Calculated properties

Compound  System  Theory  Distance from As to In (the 2nd nearest In among the neighbors of As and of its starting site) [Å]  Stretching force constant between As and In (the 2nd nearest In among the neighbors of As and of its starting site) [eV/Å²]  Distance from As to In (the 3rd nearest In among the neighbors of As and of its starting site) [Å]  Stretching force constant between As and In (the 3rd nearest In among the neighbors of As and of its starting site) [eV/Å²]  Distance from As to In (the 4th nearest In among the neighbors of As and of its starting site) [Å]  Stretching force constant between As and In (the 4th nearest In among the neighbors of As and of its starting site) [eV/Å²]
cubic indium oxide  As_O, q = +3, off-site relaxation to a geometry resembling As_i + neighboring vacancy  DFT-HSE06  2.83  3.8  3.45  0.9  3.78  0.6